Calculated properties

## gaseous Ru(CO)3(PH3)⁺, doublet, cation of: tricarbonyl(phosphine)ruthenium
ωB97X-D3(BJ) results
q_Hirshfeld(Ru): 0.33 e
charge per CO ligand (Hirshfeld): 0.10 e
Hirshfeld charge of the phosphine ligand: 0.36 e
Hirshfeld spin population on the Ru atom: 0.97
Hirshfeld spin population on each CO ligand: 0.01
spin population on the PH3 fragment from Hirshfeld analysis: 0.01

## gaseous RuI4, name: ruthenium tetraiodide
ωB97X-D3(BJ) results
q_Hirshfeld(Ru): 0.22 e
Hirshfeld (stockholder) charge of each I atom: -0.06 e